Q: What does detailed balance with unit sticking on optB88-vdW//rev-vdW-DF2 give for MoCp(CO)2(NO) adsorbed on Mo(110) (remark: the same calculation in rev-vdW-DF2 missed its lab check on binding energies; some starts fell apart, so it may be short-lived)?
A: The log10 of the desorption rate constant in s⁻¹ at 200 °C is -42.8, the log10 of the desorption rate constant in s⁻¹ at 300 °C is -31.7 and the log10 of the desorption rate constant in s⁻¹ at 400 °C is -23.9.

Task: estimate the detailed balance with unit sticking on r2SCAN+rVV10//rev-vdW-DF2 result for HCHO adsorbed on Co(0001) (remark: the same calculation in rev-vdW-DF2 missed its lab check on binding energies).
Answer: log10 of the desorption rate constant in s⁻¹ at 200 °C 3.2, log10 of the desorption rate constant in s⁻¹ at 300 °C 5.6 and log10 of the desorption rate constant in s⁻¹ at 400 °C 7.3